CaMg(CO3)2 in Pnnm by r2SCAN -> calculated density 2.74 g/cc, cohesive energy E_c 5.85 eV/atom [measured: CaMg(CO3)2 (dolomite, R-3): density = 2.87 g/cm³ (from specific gravity)]
Mg27Ni8TcO36 in #123 by r2SCAN+U -> calculated density 4.46 g/cc, ΔE vs. competing phases 39 meV atom⁻¹
RbPd2Sb2 in #12 by r2SCAN+rVV10 -> calculated density 6.49 g/cc, ΔE vs. competing phases 0 meV atom⁻¹, cohesive energy E_c 3.55 eV/atom, density of states at the Fermi level 0.29 per eV per atom
ZnAlGe2Te5 in #156 by r2SCAN+rVV10 -> calculated density 5.53 g/cc, ΔE vs. competing phases 91 meV atom⁻¹, cohesive energy E_c 3.09 eV/atom, density of states at the Fermi level 0.64 per eV per atom
CrMn5RhIr5Pd in #107 by r2SCAN -> calculated density 13.89 g/cc, ΔE vs. competing phases 30 meV atom⁻¹, cohesive energy E_c 5.38 eV/atom, density of states at the Fermi level 0.57 per eV per atom
CaB2C2 in #127 by r2SCAN -> calculated density 2.67 g/cc, ΔE vs. competing phases 22 meV atom⁻¹, cohesive energy E_c 6.35 eV/atom, density of states at the Fermi level 0.11 per eV per atom
InGa7As8 in #216 by r2SCAN+rVV10 -> calculated density 5.38 g/cc, ΔE vs. competing phases 15 meV atom⁻¹, cohesive energy E_c 3.44 eV/atom
MgBeSi2P4 in #82 by r2SCAN -> calculated density 2.36 g/cc, ΔE vs. competing phases 52 meV atom⁻¹, cohesive energy E_c 3.99 eV/atom
Eu2RuH6 in Fm-3m by r2SCAN+rVV10 -> calculated density 6.68 g/cc, ΔE vs. competing phases -208 meV atom⁻¹, cohesive energy E_c 3.53 eV/atom
TlY2BiO7 in #5 by r2SCAN -> calculated density 7.51 g/cc, cohesive energy E_c 5.19 eV/atom
Ti3Re2C4 in #166 by r2SCAN -> calculated density 9.74 g/cc, ΔE vs. competing phases 70 meV atom⁻¹, cohesive energy E_c 7.23 eV/atom, density of states at the Fermi level 0.26 per eV per atom
Au4Bi2Sb3 in #194 by r2SCAN+D4 -> calculated density 11.67 g/cc, ΔE vs. competing phases 40 meV atom⁻¹, density of states at the Fermi level 0.44 per eV per atom
NaRh2H7 in #65 by r2SCAN -> calculated density 4.81 g/cc, ΔE vs. competing phases 26 meV atom⁻¹, cohesive energy E_c 2.98 eV/atom, density of states at the Fermi level 0.13 per eV per atom
brown phase BaNd2CuO5 by r2SCAN -> calculated density 7.19 g/cc, ΔE vs. competing phases -25 meV atom⁻¹
Fe2VAl in #225 by r2SCAN -> calculated density 6.96 g/cc, ΔE vs. competing phases -43 meV atom⁻¹, cohesive energy E_c 4.66 eV/atom
Ba2InSb2F in #132 by r2SCAN+rVV10 -> calculated density 5.55 g/cc, ΔE vs. competing phases 15 meV atom⁻¹, cohesive energy E_c 4.01 eV/atom